SCAN gives a sheet of MoTeSe (remark: doubtful: it includes the strain energy of another functional's geometry) an energy of mixing from MoTe2 and MoSe2 as such sheets of 13.24 meV/atom.